DFT results

crystal; system; method; remark; result
In replacing Si at the interface between Si(110) and SiO2, abrupt interface structure; 1.59×10¹⁴ per cm²; r²SCAN; "energies inside the insulator are largely the cost of charging the slab; an idealized interface; this method failed its lab check"; "relative energy when substituting for Si in the bulk-like region of Si (main interface site = 0) 0.20 eV; relative energy when substituting for Si in the 5th Si atomic layer (main interface site = 0) 0.16 eV; energy difference ΔE (substitutional site in the 3rd Si atomic plane minus main interfacial site) 0.00 eV; ΔE (substituting for Si in Si atomic layer 2, relative to the main interface site) 0.02 eV; energy on the substitutional site in the first atomic layer of Si relative to the main interface site 0.32 eV; relative energy (Si site in bulk-like SiO2 vs. main interface site) 5.33 eV"
F_i at the SiO2/Si(110) interface (graded interface model); 1.59×10¹⁴ per cm²; HSE06; "another sort of site lies lower; a nearly equal site gives another shift; energies inside the insulator are largely the cost of charging the slab; an idealized interface; this method failed its lab check"; "relative energy of an interstitial in bulk silicon (main interface site as zero) 1.69 eV; substitutional site energy on the O site at the interface, relative to the main interface site -0.49 eV; E(interstitial at interface) − E(main interface site) 0.00 eV"
interfacial carbon impurity on silicon lattice sites, Er3Si5(11-21) on Si(001); 1.69×10¹⁴ per cm²; r²SCAN; "another sort of site lies lower; a nearly equal site gives another shift; an idealized interface; this method failed its lab check"; "energy of an interstitial in Er3Si5 away from the interface, relative to the main interface site 0.37 eV; relative energy (Si site in bulk-like Er3Si5 vs. main interface site) 0.79 eV"
interfacial antimony impurity on silicon lattice sites, NiSi(101) on Si(111); 1.95×10¹⁴ per cm²; r²SCAN; "an idealized interface; this method failed its lab check"; "relative energy when substituting for Si in the bulk-like region of Si (main interface site = 0) 0.93 eV; energy change on moving the solute from the main interface site to a substitutional site in the 6th Si atomic layer 0.85 eV; energy difference ΔE (substitutional site in the 3rd Si atomic plane minus main interfacial site) 0.69 eV; energy on the substitutional site in the first atomic layer of Si relative to the main interface site 0.41 eV; total energy with the impurity replacing Si in the first atomic layer of NiSi minus that with it at the main interface site 0.00 eV; relative energy (Si site in bulk-like NiSi vs. main interface site) 1.26 eV"
interfacial tin impurity on silicon lattice sites, MoSi2(110) on Si(111); 1.95×10¹⁴ per cm²; r²SCAN; "a nearly equal site gives another shift; the contact is strongly strained; an idealized interface; this method failed its lab check"; "relative energy when substituting for Si in the bulk-like region of Si (main interface site = 0) 0.49 eV; energy change on moving the solute from the main interface site to a substitutional site in the 6th Si atomic layer 0.46 eV; energy difference ΔE (substitutional site in the 3rd Si atomic plane minus main interfacial site) 0.36 eV; energy on the substitutional site in the first atomic layer of Si relative to the main interface site 0.40 eV; total energy with the impurity replacing Si in the first atomic layer of MoSi2 minus that with it at the main interface site 0.00 eV; relative energy (Si site in bulk-like MoSi2 vs. main interface site) 2.28 eV"
substitutional Te on the N site at the Al0.25Ga0.75N/GaN(0001) interface; 2.85×10¹⁴ per cm²; r²SCAN; -; "relative energy (N site in bulk-like GaN vs. main interface site) 0.02 eV; ΔE (replacing N in GaN atomic layer 6, with respect to the main interface site) 0.02 eV; total energy with the impurity replacing N in the fourth atomic layer of GaN minus that with it at the main interface site 0.00 eV; energy for N-site substitution in the second GaN atomic layer with respect to the main interfacial site 0.04 eV; total energy with the impurity replacing N in the first atomic layer of Al0.25Ga0.75N minus that with it at the main interface site 0.08 eV; relative energy (N site in bulk-like Al0.25Ga0.75N vs. main interface site) 0.29 eV"
Ti in place of W at the interface of WSi2(110) on Si(001); 1.12×10¹⁴ per cm²; HSE06; "another sort of site lies lower; an idealized interface; the same calculation in r2SCAN failed its lab check"; "E(interstitial at interface) − E(main interface site) -0.43 eV; energy for W-site substitution in the second WSi2 atomic layer with respect to the main interfacial site 0.00 eV; relative energy (W site in bulk-like WSi2 vs. main interface site) 0.25 eV"
carbon occupying Ge or Si lattice sites at the interface of Si0.75Ge0.25 on (001)-oriented silicon; 1.69×10¹⁴ per cm²; r²SCAN; the alloy is an ordered stand-in; relative energy (Ge site in bulk-like Si0.75Ge0.25 vs. main interface site) 0.10 eV
NiSi0.5Ge0.5(010)/Si0.5Ge0.5(001) interface with B substituted for Ge or Si; 1.62×10¹⁴ per cm²; r²SCAN; "an idealized interface; this method failed its lab check"; "energy for Ge-site substitution in the second NiSi0.5Ge0.5 atomic layer with respect to the main interfacial site 0.24 eV; energy for Si-site substitution in the second NiSi0.5Ge0.5 atomic layer with respect to the main interfacial site 0.46 eV; relative energy (Ge site in bulk-like NiSi0.5Ge0.5 vs. main interface site) 0.90 eV"
Mg in place of Al or Ga at the interface of Al0.5Ga0.5As on GaAs(001); 1.56×10¹⁴ per cm²; HSE06; -; "relative energy (Ga site in bulk-like GaAs vs. main interface site) -0.02 eV; energy for Ga-site substitution in the second GaAs atomic layer with respect to the main interfacial site 0.01 eV; total energy with the impurity replacing Ga in the first atomic layer of Al0.5Ga0.5As minus that with it at the main interface site 0.00 eV; relative energy (Ga site in bulk-like Al0.5Ga0.5As vs. main interface site) 0.04 eV"
interfacial Hf_Ni in NiSi(100)/Si(111); 1.3×10¹⁴ per cm²; HSE06; "another sort of site lies lower; the contact is strongly strained; an idealized interface; the same calculation in r2SCAN failed its lab check"; "energy for Si-site substitution in the second NiSi atomic layer with respect to the main interfacial site -0.54 eV; total energy with the impurity replacing Ni in the fourth atomic layer of NiSi minus that with it at the main interface site 0.00 eV; relative energy (Ni site in bulk-like NiSi vs. main interface site) 1.13 eV"
interfacial sulfur impurity on silicon lattice sites, MoSi2(001) on Si(110); 1.59×10¹⁴ per cm²; r²SCAN; "the contact is strongly strained; an idealized interface; this method failed its lab check"; "relative energy when substituting for Si in the bulk-like region of Si (main interface site = 0) 1.96 eV; relative energy of an interstitial in bulk silicon (main interface site as zero) 1.94 eV; relative energy when substituting for Si in the 5th Si atomic layer (main interface site = 0) 1.79 eV; ΔE (substituting for Si in Si atomic layer 2, relative to the main interface site) 0.53 eV; energy on the substitutional site in the first atomic layer of Si relative to the main interface site 0.00 eV; E(interstitial at interface) − E(main interface site) 0.11 eV"
Bi_Si at the NiSi2(001)/Si(001) interface; 1.69×10¹⁴ per cm²; r²SCAN; "an idealized interface; this method failed its lab check"; "relative energy when substituting for Si in the bulk-like region of Si (main interface site = 0) 0.14 eV; substitutional impurity energy in the seventh atomic plane of silicon, referenced to the principal interface site 0.10 eV; energy difference ΔE (substitutional site in the 3rd Si atomic plane minus main interfacial site) 0.00 eV; ΔE (substituting for Si in Si atomic layer 2, relative to the main interface site) 0.19 eV; energy on the substitutional site in the first atomic layer of Si relative to the main interface site 0.53 eV; energy for Si-site substitution in the second NiSi2 atomic layer with respect to the main interfacial site 0.31 eV"
C-for-P substitution at the Au/InP interface, Au(001) on InP(001); 1.43×10¹⁴ per cm²; HSE06; "a lone dopant may differ; an idealized interface; the same calculation in r2SCAN failed its lab check on Si and Ge"; "relative energy (P site in bulk-like InP vs. main interface site) 0.75 eV; total energy with the impurity replacing P in the fourth atomic layer of InP minus that with it at the main interface site 0.20 eV; energy for P-site substitution in the second InP atomic layer with respect to the main interfacial site 0.00 eV"
interstitial chlorine atom at the interface of In0.5Al0.5As grown on (001)-oriented In0.5Ga0.5As; 1.44×10¹⁴ per cm²; r²SCAN; -; "energy of an interstitial in In0.5Ga0.5As away from the interface, relative to the main interface site 0.18 eV; E(interstitial at interface) − E(main interface site) 0.00 eV; energy of an interstitial in In0.5Al0.5As away from the interface, relative to the main interface site 0.06 eV"
interfacial selenium impurity on silicon lattice sites, NiSi(212) on Si(001); 1.69×10¹⁴ per cm²; HSE06; "the contact is strongly strained; an idealized interface; the same calculation in r2SCAN failed its lab check"; "relative energy when substituting for Si in the bulk-like region of Si (main interface site = 0) 1.59 eV; energy difference ΔE (substitutional site in the 3rd Si atomic plane minus main interfacial site) 0.33 eV; ΔE (substituting for Si in Si atomic layer 2, relative to the main interface site) 0.21 eV; energy on the substitutional site in the first atomic layer of Si relative to the main interface site 0.00 eV; relative energy (Si site in bulk-like NiSi vs. main interface site) 1.32 eV"
NiSi0.5Ge0.5(010)/Si0.5Ge0.5(001) interface with Ga substituted for Ge or Si; 1.62×10¹⁴ per cm²; HSE06; "an idealized interface; the same calculation in r2SCAN failed its lab check"; "relative energy (Si site in bulk-like Si0.5Ge0.5 vs. main interface site) 1.07 eV; relative energy (substituting for Ge in atomic layer 3 of Si0.5Ge0.5, vs. main interface site) 0.75 eV; relative energy (substituting for Ge in atomic layer 3 of NiSi0.5Ge0.5, vs. main interface site) 0.00 eV; relative energy (Ge site in bulk-like NiSi0.5Ge0.5 vs. main interface site) 0.02 eV"
B in place of Si at the interface of SiO2 on Si(110), abrupt model; 1.59×10¹⁴ per cm²; r²SCAN; "a nearly equal site gives another shift; energies inside the insulator are largely the cost of charging the slab; an idealized interface; this method failed its lab check"; relative energy (O site in bulk-like SiO2 vs. main interface site) 2.60 eV
Cl as an interstitial at the interface of C49-TiSi2(010) on Si0.5Ge0.5(001); 1.62×10¹⁴ per cm²; HSE06; "a lone dopant may differ; an idealized interface; the same calculation in r2SCAN failed its lab check"; "energy of an interstitial in Si0.5Ge0.5 away from the interface, relative to the main interface site 2.99 eV; E(interstitial at interface) − E(main interface site) 0.00 eV; ΔE for the interstitial in bulk C49-TiSi2 vs. the main interface site 6.82 eV"
Bi substituting for Ge or Si at the Si/Si0.75Ge0.25(001) interface; 1.66×10¹⁴ per cm²; r²SCAN; the alloy is an ordered stand-in; "relative energy (Si site in bulk-like Si0.75Ge0.25 vs. main interface site) 0.06 eV; relative energy (Ge site in bulk-like Si0.75Ge0.25 vs. main interface site) 0.01 eV; ΔE (replacing Si in Si0.75Ge0.25 atomic layer 6, with respect to the main interface site) 0.05 eV; relative energy (substituting for Ge in atomic layer 3 of Si0.75Ge0.25, vs. main interface site) 0.00 eV; energy for Ge-site substitution in the second Si0.75Ge0.25 atomic layer with respect to the main interfacial site 0.00 eV; total energy with the impurity replacing Si in the first atomic layer of Si0.75Ge0.25 minus that with it at the main interface site 0.04 eV"
Be in place of Al or In at the interface of In0.5Al0.5As on InP(001); 1.43×10¹⁴ per cm²; r²SCAN; -; relative energy (Al site in bulk-like In0.5Al0.5As vs. main interface site) 0.03 eV
B_Si at the PtSi(001)/Si(001) interface; 0.84×10¹⁴ per cm²; HSE06; "another sort of site lies lower; an idealized interface; the same calculation in r2SCAN failed its lab check"; "relative energy when substituting for Si in the bulk-like region of Si (main interface site = 0) 0.83 eV; energy difference ΔE (substitutional site in the 3rd Si atomic plane minus main interfacial site) 0.48 eV; energy on the substitutional site in the first atomic layer of Si relative to the main interface site 0.00 eV; relative energy (Si site in bulk-like PtSi vs. main interface site) 1.04 eV"
palladium contact on GaN, Pd(001)/GaN(0001), with magnesium on the gallium site at the interface; 1.42×10¹⁴ per cm²; HSE06; "a lone dopant may differ; an idealized interface; the same calculation in r2SCAN failed its lab check on Si and Ge"; "relative energy (Ga site in bulk-like GaN vs. main interface site) 1.12 eV; relative energy (substituting for Ga in atomic layer 3 of GaN, vs. main interface site) 0.14 eV; total energy with the impurity replacing Ga in the first atomic layer of GaN minus that with it at the main interface site 0.00 eV"
C occupying the Si site at the junction of C49 TiSi2(131) with Si(111); 1.3×10¹⁴ per cm²; r²SCAN; "another sort of site lies lower; an idealized interface; this method failed its lab check"; "energy difference between X_Si in bulk C49-TiSi2 and the impurity at the main interface site (bulk minus interface) 1.01 eV; ΔE for the interstitial in bulk C49-TiSi2 vs. the main interface site 1.13 eV"